First-principles data

ωB97M-V//ωB97X-D3(BJ) gives the breakup of the loosely bound anionic complex CH₂FCF₂⁻ into free F⁻ and neutral CH₂FCF in vacuum (parent molecule: 1,1,2-trifluoroethyl radical) (remark: not checked against measurements) a fragmentation energy at 0 K of 3.39 eV.